Within r2SCAN, an isolated Be impurity in Nb5B6 (Cmmm) is found to have a solution energy of Be of -0.40 eV, a dissolution energy of beryllium at saturation of 0.06 eV and a change in supercell volume due to one Be atom of 2.5 Å3.
ScNi4P3 (Amm2) was studied in r2SCAN, where its volume per atom equals 12.6 Å3/atom.
Within r2SCAN, the (0001) surface of DyPtAs (P63/mmc) is found to have a surface formation energy of 1.42 J/m2.
Within r2SCAN, Li4Pr3Sn4 (Immm) is found to have a shear modulus of 38 GPa and a Young's modulus (Y) of 91 GPa.
Within r2SCAN+rVV10, interstitial N in MgCdTe2 (P-4m2) is found to have a single-atom nitrogen binding energy in the host of -2.74 eV, a relaxation volume of one N interstitial of 6.6 Å3 and a Δμ_tot of the cell upon incorporation of a single N atom of 1 μB.
Within r2SCAN, the (001) surface of TiNb4C4 (I4/m) is found to have a vacuum work function of 3.73 eV.
GaSiSe3 (P-31m) was studied in r2SCAN+rVV10, where its bulk modulus B equals 37 GPa.
YCu4Zn2 (I4/mmm) was studied in PBEsol, where its calculated Eg equals 0.00 eV.
Within PET-MAD, anharmonic (SCPH), on a structure that the potential relaxed and DFT didn't, Ti4GeN2 (Cmcm) (temperature: 800) is found to have a static frequency of the softest supercell mode at 800 K from SCPH with an MLIP of 91 1/cm, a SCPH static frequency of the lowest cell-doubling phonon at 800 K with an MLIP of 102 1/cm, a static frequency of the lowest-lying zone-centre optic mode at 800 K by SCPH with a machine-learning interatomic potential of 113 1/cm, a SCPH anharmonicity parameter σ at T = 800 K with quantum nuclear motion, using a machine-learning interatomic potential of 0.24, a SCPH atomic volume at 800 K using a machine learning interatomic potential of 12.58 Å3/atom and a SCPH phonon free energy at 800 K using a machine learning interatomic potential of -131.4 meV per atom.
Within G0W0 from r2SCAN, Bi2SnSe4 (R-3m) (start: r²SCAN) is found to have a minimum direct G0W0 band gap (r2SCAN starting point) of 0.53 eV and a direct QP gap minus fundamental QP gap (G_0W_0 from r2SCAN) of 0.00 eV.
Cs2Pb2Te3 (C2/c) was studied in the study of doping limits (r2SCAN+rVV10, against HSE06's band edges), where its p-type pinning energy relative to the VBM equals -0.04 eV and its n-type doping limit (E_CBM − EF) equals 0.34 eV.
The (001) surface of ScPd2Sn2 (Pmmn) was studied in r2SCAN, where its surface formation energy equals 1.07 J/m2.
Within r2SCAN, Hf6BeBi2 (P-62m) is found to have a bulk modulus B of 114 GPa.
Within r2SCAN, Ni5Ge3 (C2/c) is found to have a magnetic moment per atom of 0.00 μB per atom.
Within GW (G0W0 from HSE06), AgIn2AsTe2 (I-4m2) (start: HSE06) is found to have a calculated Eg of 0.67 eV.
Within r2SCAN+rVV10, Sr8Bi5I (I-4) is found to have a formation energy from the elements of -1.25 eV per atom.